SrAgVO4 (P21/m), Zn substituting for Ag, 1 in 4 by DFT-PBEsol → ΔE_sub -0.5 eV
ordered AlP0.5As0.5 (P1), silicon-for-arsenic substitution (site 4 of 4), 1-in-8 replacement by MS-B86bl (remark: doubtful: it includes the strain energy of another functional's geometry) → ΔE_sub 2.2 eV
Zr3Ti2Sb3 (zirconium titanium antimonide) (P63/mcm), tungsten-for-titanium substitution, 1-in-8 replacement by MACE-MPA-0 (machine-learned potential) → ΔE_sub 1.8 eV
rock salt ScSe, palladium-for-scandium substitution, 1-in-16 replacement by MS-PBEl (remark: doubtful: it includes the strain energy of another functional's geometry) → ΔE_sub 0.9 eV
InGaZnO4 (indium gallium zinc oxide) (R3m), gold-for-zinc substitution, 1-in-4 replacement by DFT-r2SCAN → ΔE_sub 5.2 eV
intermetallic Sc4AgZn2In (R-3m), aluminum-for-zinc substitution, 1-in-8 replacement by TM (remark: doubtful: it includes the strain energy of another functional's geometry) → ΔE_sub -0.2 eV
HfZr4TiN6 (P3m1), O substituting for N (site 1 of 6), 1 in 18 by r2SCAN+rVV10 → ΔE_sub -1.6 eV
Pt (I4/mmm), substitutional yttrium impurity, 1-in-36 replacement by DFT-r2SCAN → ΔE_sub -3.8 eV
InAl3As2Sb2 (P3m1), Ge substituting for As (next to 4 Al), 1 in 8 by LAK (remark: doubtful: it includes the strain energy of another functional's geometry) → ΔE_sub 1.2 eV
WMn2Si (P4/mmm), As substituting for Si, 1 in 8 by MS-B86bl (remark: doubtful) → ΔE_sub 1.1 eV
damiaoite (PtIn2), rhodium-for-indium substitution, 1-in-16 replacement by DFT-r2SCAN (remark: doubtful) → ΔE_sub 1.1 eV
Sc3GaO6 (R-3), Pb substituting for Sc, 1 in 12 by TM (remark: doubtful: it includes the strain energy of another functional's geometry) → ΔE_sub 7.5 eV